* clinopyroxene NaGe2VO6: r²SCAN+U elastic constant (C46) 2.8 GPa
* Mg2Pd9Pt (space group P4/mmm): r²SCAN elastic constant (C11) 204 GPa, elastic constant (C12) 149 GPa, elastic constant (C13) 139 GPa, elastic constant (C33) 203 GPa, elastic constant (C44) 74.8 GPa, elastic constant (C66) 79.1 GPa